r2SCAN predicts that a Ca dopant on a La site (Ca_La) in tetragonal LaPd5P [P4/mmm, #123] (1 out of 4) has a density of states within about 0.4 eV of the Fermi level of 0.328 states/eV per atom. r2SCAN predicts that a Cr dopant on a Co site (Cr_Co) in L21 TiCo2Al (1 out of 16) has a density of states within about 0.4 eV of the Fermi level of 0.352 states/eV per atom, a spin polarisation near the Fermi level of 81.09 %, a net spin moment of the cell of 11 μB and a largest spin moment on one atom of 2.642 μB. r2SCAN predicts that a neutral O vacancy (V_O) in tetragonal Ti3IrO [I4/mcm, #140] (cell size N_atoms = 30) has a density of states within about 0.4 eV of the Fermi level of 0.747 states/eV per atom. r2SCAN+D3(BJ) gives an As dopant on an O site (As_O) (2-fold site) in orthorhombic PdHgRh2O6 [Cmmm, #65] (1 out of 18) a density of states within about 0.4 eV of the Fermi level of 0.621 states/eV per atom. r2SCAN+SOC predicts that Zn substituting for Al (site 1 of 3) in WAl5 [P6322] (1 in 40) has a density of states within about 0.4 eV of the Fermi level of 0.174 states/eV per atom. PBEsol gives orthorhombic Zr3Ti4As4 [Immm, #71] a density of states within about 0.4 eV of the Fermi level of 0.668 states/eV per atom. PBEsol predicts that Pd substituting for Pt in BaPtSi3 [I4mm] (1 in 5) has a density of states within about 0.4 eV of the Fermi level of 0.322 states/eV per atom. r2SCAN gives monoclinic NbSn2Te2S2Se2 [Cm, #8] a density of states within about 0.4 eV of the Fermi level of 0.294 states/eV per atom. r2SCAN predicts that a neutral Ni vacancy in CoNiW2P4 [P-3m1] (32-atom cell) has a density of states within about 0.4 eV of the Fermi level of 0.328 states/eV per atom. BEEF-vdW predicts that tetragonal La2AlSi2 [P4/mbm, #127] has a density of states within about 0.4 eV of the Fermi level of 0.508 states/eV per atom. r2SCAN gives a neutral Ca interstitial in Ca2Pt3AlGe4 [P-4m2] (30-atom cell) a density of states within about 0.4 eV of the Fermi level of 0.332 states/eV per atom. r2SCAN gives a neutral H interstitial in AuSn2Sb [R-3m] (28-atom cell) a density of states within about 0.4 eV of the Fermi level of 0.396 states/eV per atom.